Calculated properties

We ran r²SCAN+U+rVV10 on Cl and O on each other's sites in TiOCl in Pmmn (charge: 0) and found that its energy to exchange two nearby atoms is 2.46 eV.
When Al and Ga on each other's sites in Ga7AlO12 in P-1 (charge: 0) is calculated with r²SCAN, the energy to exchange two nearby atoms is 0.03 eV.
We ran r²SCAN on Ba and Mg on each other's sites in BaMg2 in P63/mmc (charge: 0) and found that its energy to exchange two nearby atoms is 1.22 eV.
When the (F_Ir + Ir_F) defect complex in IrF₄ in Fdd2 (charge: 0) is calculated with r²SCAN (remark: ends as another defect, in which an exchanged atom lies far from the site that it was given), the energy to exchange two nearby atoms is 3.75 eV.
We ran r²SCAN on the (B_La + La_B) defect complex in LaB₂C₂ in P4/mbm (charge: 0) (remark: ends as another defect, in which an exchanged atom lies far from the site that it was given) and found that its energy to exchange two nearby atoms is 10.71 eV.
We ran r²SCAN+rVV10 on Ba and Si on each other's sites in Ba2SiSe4 in P21/m (charge: 0) (remark: ends as another defect, in which an exchanged atom lies far from the site that it was given) and found that its energy to exchange two nearby atoms is 5.30 eV.
We ran r²SCAN on the (Bi_Sr + Sr_Bi) defect complex in BiSrBa₃O₆ in R3̄ (charge: 0) and found that its energy to exchange two nearby atoms is 0.22 eV.
We ran r²SCAN+U on the (Ca_Fe + Fe_Ca) defect complex in CaFe₃O₁₃P₃ in P2₁/m (charge: 0) and found that its energy to exchange two nearby atoms is 2.24 eV.
We ran r²SCAN+rVV10 on the (Te_Y + Y_Te) defect complex in B1 YTe (charge: 0) and found that its energy to exchange two nearby atoms is 5.92 eV.
When the (Hf_Zr + Zr_Hf) defect complex in IrMnZrHf in F4̄3m (charge: 0) is calculated with r²SCAN, the energy to exchange two nearby atoms is 0.00 eV.
When the (Ca_Sr + Sr_Ca) defect complex in ordered Sr₀.₈Ca₀.₂O in I4/m (charge: 0) is calculated with r²SCAN, the energy to exchange two nearby atoms is 0.00 eV.
When the (Al_Ti + Ti_Al) defect complex in h-Al₂Ti (charge: 0) is calculated with r²SCAN, the energy to exchange two nearby atoms is 1.60 eV.
When the (In_Pd + Pd_In) defect complex in InPdY in P6̄2m (charge: 0) is calculated with r²SCAN, the energy to exchange two nearby atoms is 1.18 eV.
When the (Ba_Ga + Ga_Ba) defect complex in Ga₄BaO₇ in P6₃/m (charge: 0) is calculated with r²SCAN, the energy to exchange two nearby atoms is 7.86 eV.
When the (Ba_Sr + Sr_Ba) defect complex in ordered Ba₀.₅Sr₀.₅Zn₂ in Immm (charge: 0) is calculated with r²SCAN, the energy to exchange two nearby atoms is -0.01 eV.
When the (Ac_Np + Np_Ac) defect complex in NpAcN₃ in R3̄c (charge: 0) is calculated with r²SCAN, the energy to exchange two nearby atoms is 5.21 eV.
When the (Hg_Pb + Pb_Hg) defect complex in PbHgSr in P6₃mc (charge: 0) is calculated with r²SCAN, the energy to exchange two nearby atoms is 0.28 eV.
When the (Cr_Si + Si_Cr) defect complex in Cr₂SiO₄ in Fddd (charge: 0) is calculated with r²SCAN+U, the energy to exchange two nearby atoms is 4.79 eV.
We ran r²SCAN+rVV10 on As and Ca on each other's sites in CaAs in P-62m (charge: 0) (remark: ends as another defect, in which an exchanged atom lies far from the site that it was given) and found that its energy to exchange two nearby atoms is 6.40 eV.
We ran r²SCAN on the (Cr_Sn + Sn_Cr) defect complex in SnCrRu₂ in Fm3̄m (charge: 0) and found that its energy to exchange two nearby atoms is 1.61 eV.
We ran r²SCAN+rVV10 on the (Ge_Se + Se_Ge) defect complex in orthorhombic GeSe (charge: 0) and found that its energy to exchange two nearby atoms is 2.48 eV.
When the interchange of one V atom and one Zn atom in V₃Zn₂O₈ in C2/m (charge: 0) is calculated with r²SCAN+U, the energy to exchange two nearby atoms is 1.04 eV.
We ran r²SCAN on the (In_Y + Y_In) defect complex in InCdYS₄ in Imma (charge: 0) and found that its energy to exchange two nearby atoms is -0.19 eV.
When Hf and O on each other's sites in monoclinic HfO2 in P21/c (charge: 0) is calculated with r²SCAN (remark: ends as another defect, in which an exchanged atom lies far from the site that it was given), the energy to exchange two nearby atoms is 17.83 eV.
We ran r²SCAN on the (Er_Mn + Mn_Er) defect complex in Mn₁₂Er in I4̄m2 (charge: 0) and found that its energy to exchange two nearby atoms is 2.59 eV.
When the (Hg_Zn + Zn_Hg) defect complex in Zn₂HgS₃ in Fdd2 (charge: 0) is calculated with r²SCAN, the energy to exchange two nearby atoms is 0.00 eV.
We ran r²SCAN on the (Ca_Si + Si_Ca) defect complex in Ca₁₄Si₁₉ in R3̄c (charge: 0) and found that its energy to exchange two nearby atoms is 2.37 eV.
When the (Cu_Sb + Sb_Cu) defect complex in CuTi₅Sb₃ in P6₃/mcm (charge: 0) is calculated with r²SCAN, the energy to exchange two nearby atoms is 1.49 eV.
When the (Al_Ti + Ti_Al) defect complex in D022 Al₃Ti in I4/mmm (charge: 0) is calculated with r²SCAN, the energy to exchange two nearby atoms is 2.07 eV.
When the (Ce_In + In_Ce) defect complex in InCe₃ in Pm3̄m (charge: 0) is calculated with r²SCAN, the energy to exchange two nearby atoms is 1.73 eV.
We ran r²SCAN+U on the (Ca_Ni + Ni_Ca) defect complex in Ni₂CaO₄ in P2/c (charge: 0) (remark: ends as another defect, in which an exchanged atom lies far from the site that it was given) and found that its energy to exchange two nearby atoms is 2.36 eV.
When the (Ca_Pd + Pd_Ca) defect complex in PdCaF₄ in I4/mcm (charge: 0) is calculated with r²SCAN, the energy to exchange two nearby atoms is 2.03 eV.